First-principles data

crystal, case, method, remark, result
"indium gallium oxide (amorphous, 1 In per 2 Ga)", metal with a share of the trapped electrons at interstitial H (charge -1; with two electrons trapped on metals), LAK ΔSCF on r²SCAN geometries, not checked against measurements; a learned potential made the glass; some sites may ionize in a larger cell; some sites aren't minima in HSE06; most sites include a lasting rearrangement of the glass; most sites are probably less stable than at charge +1, 1σ scatter in ΔEB(In 3d) over 40 sites where the atom is In 0.26 eV
a-InGaZnO (In:Ga:Zn = 3:1:2), metal with a share of the trapped electrons at interstitial H (charge -1; with two electrons trapped on metals), r²SCAN ΔSCF, not checked against measurements; a learned potential made the glass; most sites may ionize in a larger cell; some sites aren't minima in HSE06; most sites include a lasting rearrangement of the glass; most sites are probably less stable than at charge +1, 1σ scatter in ΔEB(In 3d) over 34 sites where the atom is In 0.30 eV